Computed values

Sr5Ca6La (Immm) was studied in DFT (r2SCAN), where its Sr 4d projected DOS at the Fermi level (states/eV per Sr atom) equals 0.81, its Ca 3d projected DOS at the Fermi level (states/eV per Ca atom) equals 0.40, its La 5d projected DOS at the Fermi level (states/eV per La atom) equals 1.14 and its La 4f projected DOS at the Fermi level (states/eV per La atom) equals 0.051.
Within DFT (r2SCAN), Ba7Al(BO3)6 (R-3) is found to have a Ba 5d projected DOS at the Fermi level (states/eV per Ba atom) of 0.048, an Al 3p projected DOS at the Fermi level (states/eV per Al atom) of 0.007, a B 2p projected DOS at the Fermi level (states/eV per B atom) of 0.004 and an O 2p projected DOS at the Fermi level (states/eV per O atom) of 0.62.
Within r²SCAN+rVV10, TlFeUSe3 (Cmcm, #63) is found to have a Tl 6s projected DOS at the Fermi level (states/eV per Tl atom) of 0.002, a Tl 6p projected DOS at the Fermi level (states/eV per Tl atom) of 0.075, a Fe 3d projected DOS at the Fermi level (states/eV per Fe atom) of 1.20, a U 6d projected DOS at the Fermi level (states/eV per U atom) of 0.35, a U 5f projected DOS at the Fermi level (states/eV per U atom) of 0.90 and a Se 4p projected DOS at the Fermi level (states/eV per Se atom) of 0.073.
ScVGe (I4/mmm, #139) was studied in DFT (r2SCAN), where its Sc 3d projected DOS at the Fermi level (states/eV per Sc atom) equals 0.57, its V 3d projected DOS at the Fermi level (states/eV per V atom) equals 0.50, its Ge 4s projected DOS at the Fermi level (states/eV per Ge atom) equals 0.002 and its Ge 4p projected DOS at the Fermi level (states/eV per Ge atom) equals 0.22.
Within DFT (r2SCAN), HfTi3Fe4 (P4/mmm) is found to have a Hf 5d projected DOS at the Fermi level (states/eV per Hf atom) of 0.11, a Ti 3d projected DOS at the Fermi level (states/eV per Ti atom) of 0.16 and a Fe 3d projected DOS at the Fermi level (states/eV per Fe atom) of 0.13.
Ba3LaSe4 (Cmmm, #65) was studied in r²SCAN+rVV10, where its Ba 5d projected DOS at the Fermi level (states/eV per Ba atom) equals 0.39, its La 5d projected DOS at the Fermi level (states/eV per La atom) equals 0.75, its La 4f projected DOS at the Fermi level (states/eV per La atom) equals 0.12 and its Se 4p projected DOS at the Fermi level (states/eV per Se atom) equals 0.030.
Within DFT (r2SCAN), La5Zn3 (I4/mcm, #140) is found to have a La 5d projected DOS at the Fermi level (states/eV per La atom) of 0.97, a La 4f projected DOS at the Fermi level (states/eV per La atom) of 0.11 and a Zn 3d projected DOS at the Fermi level (states/eV per Zn atom) of 0.009.
Ti5Ir6Al (Immm, #71) was studied in DFT (r2SCAN), where its Ti 3d projected DOS at the Fermi level (states/eV per Ti atom) equals 0.75, its Ir 5d projected DOS at the Fermi level (states/eV per Ir atom) equals 0.23 and its Al 3p projected DOS at the Fermi level (states/eV per Al atom) equals 0.27.